First-principles data

O3RhSr (I4/mcm) by r2SCAN → nearest-neighbour bond length d(Rh–O) 1.98 angstrom, nearest-neighbour bond length d(Sr–O) 2.49 angstrom
Hg2S8Sn3 (C2/m) by r²SCAN+rVV10 → nearest-neighbour bond length d(Hg–S) 2.46 angstrom, nearest-neighbour bond length d(Sn–S) 2.55 angstrom